{"formula": "B on Si's site near the interface of SiO2 on Si(001)", "case": "0.6 Å into the Si from interface 1", "xc": "HISS", "remark": "one site in one model; the same calculation in HSE06 missed its lab check", "thermodynamic transition level ε(0/-1) relative to the Si valence band maximum [eV]": 0.98}
{"formula": "amorphous phase of Na2Si2O5", "case": "reaction Si-O + HF → Si-F + H-O of one molecule with one Si-O bond, at one 1.58 Å bond picked for a low product, with the attacked Si bonded to 4 O, and the leaving O to 1 Si and 3 Na at angles of 98°, 104° and 114° to the bond", "xc": "r²SCAN+rVV10", "remark": "this method missed its lab check on reaction energies; a learned potential made the glass; other bonds change too; the search is unsure in glasses with a metal; the molecule splits at another bond first; the attacked bond doesn't fully break", "Gibbs free energy of reaction at 25 °C with each gas at 1 bar [eV]": -0.94, "Gibbs free energy of reaction at 400 °C with each gas at 1 bar [eV]": -0.35, "Gibbs free energy of reaction at 900 °C with each gas at 1 bar [eV]": 0.42}
{"formula": "ZrO2(-111) (monoclinic, clean surface)", "case": "Si atom (in Cl3Si; bonded to 3 Cl, and to Zr of the surface) of the adsorbed product of the step SiCl3* → SiCl2* + Cl* (earlier: Si2Cl6 dissociates at its bond to SiCl3; SiCl3 = trichlorosilyl), coverage 0.75 per nm²", "xc": "r²SCAN on r²SCAN+rVV10 geometries", "remark": "the product may have lower forms", "ground-state q_Bader(Si) [e]": 1.58, "Si Bader charge (core-hole state, incl. hole charge) [e]": 1.30, "gain in QTAIM electron population of the adsorbate due to the core hole (exaggerates the charge transfer)": 0.27}
{"formula": "aqueous cleavage of the Si-Si bond of SiH(OSiH3)2-SiH3 (a cluster model of silicon's native oxide) by HF2⁻ with NH4⁺", "case": "3 further explicit waters, etchant at 1 mol/L, its parts already together, an alternative to the lowest path found, associative path", "xc": "ωB97M-V/C-PCM//B3LYP-D4", "remark": "this method missed its lab check", "Gibbs energy of activation at 25 °C taken as the largest increase from the reactants or any preceding minimum [kJ mol⁻¹]": 92.6}
{"formula": "cubic Y2O3", "sg": "Ia-3", "case": "N substitutional on O complexed with the Y vacancy (N_O–V_Y), charge -1, spin 1/2, on the Y site with 6 O at a mean 2.28 Å, about C1 symmetry, nucleus: Y with 6 O at 2.22 to 2.37 Å, 3.31 Å from the atom with the most spin", "xc": "r²SCAN on HSE06 geometries", "remark": "this charge is never the stable one", "spin density integrated over the atom's Voronoi cell [electrons]": 0.004}
{"formula": "Mo3Si", "sg": "Pm-3n", "case": "free-standing 0.43 nm diameter [110] nanowire, 7 atoms per repeat, as Mo5Si2", "xc": "RPBE on rescaled r²SCAN geometries", "remark": "functionals differ widely on its moments", "smeared DOS at E_F (Fermi level inside the gap) [states/(eV atom)]": 0.0001}
{"formula": "hexagonal La2O3", "sg": "P-3m1", "case": "N substitutional on O complexed with a N substitutional on O (N_O–N_O), charge +4, at a 4-fold site of O, Ci but nearly C2h symmetry", "xc": "r2SCAN", "nitrogen–nitrogen bond distance in the defect centre [angstrom]": 1.114, "total spin magnetic moment [μB]": 0}
{"formula": "gaseous Ge(dmae)2", "case": "name: bis(2-dimethylaminoethoxo)germanium", "xc": "G0W0@ωB97X-D3(BJ)//ωB97X-D3(BJ)", "remark": "not checked against measurements", "electron binding energy of occupied level 20, numbered downward from the highest with degenerate levels taken together [eV]": 20.9, "electron binding energy of occupied level 21, numbered downward from the highest with degenerate levels taken together [eV]": 23.2, "electron binding energy of occupied level 22, numbered downward from the highest with degenerate levels taken together [eV]": 23.4, "electron binding energy of occupied level 23, numbered downward from the highest with degenerate levels taken together [eV]": 28.5, "electron binding energy of occupied level 24, numbered downward from the highest with degenerate levels taken together [eV]": 28.6, "electron binding energy of occupied level 25, numbered downward from the highest with degenerate levels taken together [eV]": 29.5}
{"formula": "Zn2SnO4 (P4122):Al_Zn 12.5%, 3.1×10²¹ cm⁻³", "case": "periodic array of neutral dopants, site beside 6 O, at the undoped r2SCAN lattice, no spin-orbit coupling", "xc": "LAK on r²SCAN geometries", "remark": "the same calculation in HSE06 missed its lab check", "electron optical mass [m_0]": 0.608, "ħω_p [eV]": 2.65}
{"formula": "uncharged aqueous species [Pb(H2PO4)2(H2O)3]", "case": "roughly square pyramidal, singlet, ligand bound by 2 phosphoryl O, protonated at phosphoryl O ×4; ligand, in any protonation state: phosphate", "xc": "B3LYP-D4/C-PCM with no outer waters", "largest harmonic wavenumber [cm-1]": 3829}
{"formula": "CH3CH(CH3)NCH(ads) → CH3C(CH3)NCH(ads) + H(ads) on NiSi(010) (Ni/Si termination, b < a < c)", "xc": "harmonic transition-state theory on rev-vdW-DF2", "remark": "this method missed its lab check on barriers", "log10 of the forward rate constant in s⁻¹ at 200 °C": 8.3, "log10 of the forward rate constant in s⁻¹ at 300 °C": 9.0, "log10 of the forward rate constant in s⁻¹ at 400 °C": 9.5, "log10 of the reverse rate coefficient in s⁻¹ per surface site at 300 °C, for unit coverages of the reacting species": 9.4}
{"formula": "β-Si3N4(0001) functionalized with NH2 at 6.0/nm² and NH at 6.0/nm²", "case": "band of the antisymmetric N-H stretch of NH2 bonded to Si (one mode per cell) at the reacting site after the step N-H* + Hf(NMe2)4 → N-Hf(NMe2)3* + HNMe2, 1.5 nm² cell", "xc": "PBEsol", "remark": "not checked against measurements; the product may have lower forms; rough, from few k-points", "sum of the two in-plane components of the infrared intensity per cell [km/mol]": 19}
{"formula": "N2 adsorbed on Ge(100)-(2×1), with one OH and one H on each dimer, and every OH on the same side of the row", "case": "coverage 0.78 per nm², intact", "xc": "r²SCAN+rVV10", "Bader net charge on the adsorbed molecule or its fragments [e]": 0.00, "ΔE_vac on adsorption [eV]": -0.04}
{"formula": "bare AlN(10-10)", "case": "F atom (bonded to C, and to Al of the surface) of intact adsorbed octafluorocyclobutane, coverage 1.08 per nm²", "xc": "r²SCAN ΔSCF on r²SCAN+rVV10 geometries", "remark": "not checked against measurements", "initial-state component of the F 1s binding energy shift with respect to F bound to C in gaseous C4F8 [eV]": 1.48}
{"formula": "amorphous phase of GeO2", "case": "reaction Ge-O + HCl → Ge-Cl + H-O of one molecule with one Ge-O bond, at one 1.74 Å bond picked as typical, with the attacked Ge bonded to 4 O, and the leaving O to 2 Ge at an angle of 127° to the bond, in the product", "xc": "r²SCAN+rVV10", "remark": "a learned potential made the glass; the attacked bond doesn't fully break", "Ge–O distance (attacked atom to leaving atom) [angstrom]": 1.99, "Ge–Cl_mol distance at the attacked Ge [angstrom]": 2.27, "Cl(molecule)–H(transferred) distance [angstrom]": 3.64, "leaving O–transferred H separation [angstrom]": 0.98}
{"formula": "adsorbate-free NiO(100)", "case": "etch step SF6(g) → 2 F (each on 1 Ni) + SF4 (on 1 Ni), where the SF4 is held only through its F, with no bond from its S to the surface (SF6 breaking its S-F bond), 1.38 nm² cell", "xc": "RPBE//r²SCAN+rVV10", "remark": "not checked against measurements; no Hubbard U", "E_ads of the reactant prior to reaction (more negative = stronger binding) [eV]": 0.28, "reaction energy from the separated reactants to the product [eV]": -1.29}